{"formula": "Hf4CN", "sg": "I41md", "xc": "DFT-r2SCAN", "E_f [eV/atom]": -1.04}
{"formula": "Sc3Fe7B2", "sg": "R-3m", "xc": "DFT-r2SCAN", "E_f [eV/atom]": -0.26}
{"formula": "HoRuGa3", "sg": "Pm-3m", "xc": "DFT-r2SCAN", "E_f [eV/atom]": -0.64}
{"formula": "spinel ZnGa2O4", "sg": "Fd-3m", "xc": "DFT-r2SCAN", "E_f [eV/atom]": -2.00}
{"formula": "Sc2Pd3Ga", "sg": "P-3m1", "xc": "DFT-r2SCAN", "E_f [eV/atom]": -0.88}
{"formula": "BaSr2MgSi2O8", "sg": "P-3m1", "xc": "DFT-HSE06", "E_f [eV/atom]": -3.09}
{"formula": "2H-SnS2", "xc": "vdW-DF3-opt2", "E_f [eV/atom]": -0.44, "experimental value": "formation enthalpy = -153.6 kJ/mol (berndtite, 298 K)"}
{"formula": "YPt5Al2", "sg": "I4/mmm", "xc": "DFT-r2SCAN", "E_f [eV/atom]": -1.15}
{"formula": "YInS3", "sg": "Pnma", "xc": "DFT-HSE06", "E_f [eV/atom]": -1.44}
{"formula": "Cd2Zn2Te3Se", "sg": "C2", "xc": "HSEsol", "E_f [eV/atom]": -0.61}
{"formula": "La2OSe2", "sg": "P21/c", "xc": "r²SCAN+rVV10", "E_f [eV/atom]": -2.90}
{"formula": "Mg3Ni2Zn", "sg": "Fd-3m", "xc": "DFT-r2SCAN", "E_f [eV/atom]": -0.19}